{"compound": "bare NiSi(010), in the setting Pnma, whose b is the shortest axis", "system": "N atom (bonded to 2 C and Zr; one of 2 alike) of intact adsorbed Zr(NEtMe)4, coverage 0.44 per nm²", "method": "RPBE ΔSCF on r2SCAN+rVV10 geometries", "remark": "not checked against measurements; the thin slab distorts; the surface is metastable, as it has a lower form; partly dissociated, with a bond stretched by over 18%", "core-level N 1s binding-energy shift (relative to N bonded to 2 C and Zr in gaseous Zr(NEtMe)4, after adding the adsorbate-free surface's work function) [eV]": -0.08}
{"compound": "wurtzite gallium nitride", "system": "H-In pair (H_{i}–In_{Ga}), charge +1, atom: N with 1 H at 1.03 Å, 3 Ga at 2.04 to 2.05 Å and 1 In at 2.23 Å, 1.0 Å from the defect", "method": "PBEsol ΔSCF on r2SCAN geometries", "remark": "such values missed their lab check", "N 1s binding energy shift with respect to the pristine bulk [eV]": 1.39}
{"compound": "Ru(0001) (clean surface)", "system": "N atom (bonded to C and W, and to Ru of the surface) of intact adsorbed W(NtBu)2(NMe2)2, coverage 0.63 per nm²", "method": "PBEsol ΔSCF on r2SCAN+rVV10 geometries", "remark": "not checked against measurements; partly dissociated, with a bond stretched by over 18%; at best metastable, as a reacted form is lower", "core-level N 1s binding-energy shift (relative to N bonded to C and W in gaseous W(NtBu)2(NMe2)2, after adding the adsorbate-free surface's work function) [eV]": 0.24}
{"compound": "hydroxylated (0001) surface of α-Al2O3 with a bridging OH density of 15.3 nm⁻²", "system": "N atom (bonded to 2 C and Ta; accepting an H bond from O; one of 3 alike) of intact adsorbed Ta(NtBu)(NMe2)3, coverage 0.73 per nm²", "method": "r2SCAN ΔSCF on r2SCAN+rVV10 geometries", "remark": "not checked against measurements", "core-level N 1s binding-energy shift (relative to N bonded to 2 C and Ta in gaseous Ta(NtBu)(NMe2)3) [eV]": -0.87, "initial-state part of the N 1s shift (relative to N bonded to 2 C and Ta in gaseous Ta(NtBu)(NMe2)3) [eV]": -0.04, "final-state (screening) part of the N 1s shift (relative to N bonded to 2 C and Ta in gaseous Ta(NtBu)(NMe2)3) [eV]": -0.83}
{"compound": "gaseous acetonitrile (MeCN)", "system": "N atom (bonded to C), isolated molecule", "method": "all-electron r2SCAN ΔSCF on r2SCAN+rVV10 geometries", "shift in N 1s core ionisation energy relative to nitrogen attached to 3 H in NH3 gas [eV]": -0.21}
{"compound": "(2×2) adatom and rest-atom reconstruction of bare Si(111)", "system": "N atom (bonded to 2 H and C) of intact adsorbed aniline, coverage 0.65 per nm²", "method": "r2SCAN ΔSCF on r2SCAN+rVV10 geometries", "remark": "not checked against measurements; the real surface's full reconstruction is left out", "N 1s core-level shift (CLS) referenced to N bonded to 2 H and C in a free aniline molecule [eV]": -1.07, "initial-state part of the N 1s shift (relative to N bonded to 2 H and C in gaseous aniline) [eV]": 0.64, "final-state (screening) part of the N 1s shift (relative to N bonded to 2 H and C in gaseous aniline) [eV]": -1.71}
{"compound": "β-Si3N4(0001) slab terminated by 6.0 OH and 6.0 NH per square nanometer of surface", "system": "N atom (in C16H40N4Ta, which has no bond to the surface; bonded to C and Ta) of reacted Ta(NtBu)(NEt2)3 (turned into C16H40N4Ta (with H from the slab, with no bond to the surface)), coverage 0.67 per nm²", "method": "PBEsol ΔSCF on r2SCAN+rVV10 geometries", "remark": "not checked against measurements; the surface is metastable, as it has a lower form; other products may be lower", "core-level N 1s binding-energy shift (relative to N bonded to C and Ta in gaseous Ta(NtBu)(NEt2)3) [eV]": 1.22}
{"compound": "nitrided 4H-SiC(11-20)/SiO2 stack", "system": "N atom (bonded to 1 H at 1.03 Å and 3 Si at 1.88 to 1.90 Å; bonded to the added H; 0.8 Å into the 4H-SiC from the interface) at interstitial H (charge +1; at the interface) in a stack", "method": "r2SCAN ΔSCF on HSE06 geometries", "remark": "atoms' shifts narrowly missed their lab check; one small model of the interface", "N 1s CLS vs. the same atom with the defect absent [eV]": 2.86}